Simulation summary

CsCl, film, in (001) orientation,, roughly 14 angstroms thick by DFT-HSE06 → calculated bandgap energy 5.84 eV
FeCoNi, film, in (010) orientation,, around 9 Å in thickness, indices relative to the ordered structure's axes by DFT-PBEsol → E$_{vac}$ − E$_F$ 4.77 eV
TaMoCN (P3m1), (11-20) surface, 4.4 Å film by SevenNet-l3i5 (machine-learned potential) → γ$_{surf}$ 1.98 J m⁻²
LaAlO3 (I4/mcm), neutral La vacancy, 40-atom cell by DFT-PBE → average nearest-neighbor outward relaxation at the defect site 0.091 angstrom, maximum atomic displacement in the host lattice 0.293 angstrom
Ga2NAs (R3m), (11-20) surface, 7.1 Å film by DFT-PBE → γ$_{surf}$ 0.17 J m⁻²
AlTaCSi (R3m) by DFT-PBE → mean density of states in a window of roughly ±0.2 eV centred on E$_F$ 0.269 states/eV per atom, average electron speed at the Fermi level 6.362 10⁵ m/s
AlGaMgO$_4$(11$\bar{2}$0) (R3m), t$_{film}$ = 7.9 Å by DFT (LDA) → electron affinity 3.57 eV
FeCo$_2$NiB$_4$ (Amm2), neutral boron vacancy defect (Vac$_\text{B}$) (next to 2 B, 3 Co, 2 Fe and 2 Ni), 24-atom simulation cell by DFT-PBEsol → mean density of states in a window of roughly ±0.4 eV centred on E$_F$ 0.637 states/eV per atom, spin polarisation in the vicinity of the Fermi level -10.03 %, net spin magnetisation per cell 1.565 Bohr magnetons, maximum site-projected spin moment 0.599 Bohr magnetons
orthorhombic Ag$_2$SO$_4$(010) (Fddd), t$_{film}$ = 14.2 Å by DFT-PBEsol → calculated minimum direct energy gap 1.414 eV
tetragonal ZrO$_2$, scandium substitutional on zirconium (Sc$_\text{Zr}$), substitution level 1/8 by DFT-PBEsol (remark: doubtful) → energy of substitution 2.72 eV
NbP$_2$ (C2/m), neutral phosphorus vacancy defect (Vac$_\text{P}$) (4-fold site), 36-atom cell, P-rich growth conditions by DFT-PBEsol → formation enthalpy 3.23 eV
Cd$_2$SnO$_4$ (Pbam) by PBE+D3 → calculated bandgap energy 0.43 eV
cubic BaCl$_2$(111), t$_{film}$ = 12.8 Å by PBE0@PBE → calculated minimum direct energy gap 7.466 eV
TaNbS$_2$Se$_2$ (P$\bar{6}$m2), antimony substitutional on niobium (Sb$_\text{Nb}$), substitution level 1/4 by rev-vdW-DF2 (remark: doubtful: it includes the strain energy of another functional's geometry) → energy of substitution 4.21 eV
ZrSnS$_4$ (P2/m), isolated sheet, 2-layer-thick film by DFT (LDA) → electron affinity 6.63 eV
Ta$_2$VC$_3$ (P$\bar{3}$m1), neutral vanadium on the tantalum site, 24-atom cell, μ$_i$ = μ$_i$(pure element) by DFT-r2SCAN → formation enthalpy 0.26 eV